DFT results

Ba3Zr2O7 (I4/mmm, tetragonal), La(Ba), 4e position (0, 0, 0.19), grown under conditions most conducive to this defect
functional: r²SCAN with HSE06 band edges
remark: further charges may be stable
formation energy with the Fermi level at midgap: -1.11 eV

NbO(AsO4) (P4/n, tetragonal), W(Nb), in the growth environment that most promotes this defect
functional: r²SCAN with HSE06 band edges
remark: further charges may be stable
formation energy with the Fermi level at midgap: -0.28 eV

HfZrO4 (Cmmm, orthorhombic), C(Zr), in the growth environment that most promotes this defect
functional: r²SCAN with HSE06 band edges
formation energy with the Fermi level at midgap: 2.51 eV

TaVO5 (P21/c, monoclinic), Ta(i), in the growth environment that most promotes this defect
functional: r²SCAN with HSE06 band edges
remark: further charges may be stable
formation energy with the Fermi level at midgap: -2.05 eV

rhombohedral BaTiO3, Nb(Ti), in the growth environment that most promotes this defect
functional: r²SCAN with HSE06 band edges
remark: further charges may be stable
formation energy with the Fermi level at midgap: -1.27 eV

Ba2InTaO6 (Fm-3m, cubic), K(Ba), in the growth environment that most promotes this defect
functional: r²SCAN with HSE06 band edges
formation energy with the Fermi level at midgap: -0.75 eV

orthorhombic Ba2In2O5, Ba(i), in the growth environment that most promotes this defect
functional: r²SCAN with HSE06 band edges
remark: further charges may be stable
formation energy with the Fermi level at midgap: 1.12 eV

Sr2MgUO6 (P21/c, monoclinic), Nb(U), in the growth environment that most promotes this defect
functional: r²SCAN with HSE06 band edges
formation energy with the Fermi level at midgap: 0.40 eV

PbCl2-type BaF2, O(F), growth environment most conducive to this defect, lattice site 4c (0.36, 0.25, 0.43)
functional: r²SCAN with HSE06 band edges
formation energy with the Fermi level at midgap: 0.84 eV

Ba2ScO3F (I4mm), F on O's site, site 2a at 0 0 0.48, in the growth that favours it most
functional: r²SCAN with HSE06 band edges
formation energy with the Fermi level at midgap: -0.85 eV

SrAl2GeO6 (C2/c), Sb on Ge's site, in the growth that favours it most
functional: r²SCAN with HSE06 band edges
formation energy with the Fermi level at midgap: 1.38 eV

cubic BaSnO3 (Pm-3m, cubic), H(i), in the growth environment that most promotes this defect
functional: r²SCAN with HSE06 band edges
formation energy with the Fermi level at midgap: -0.19 eV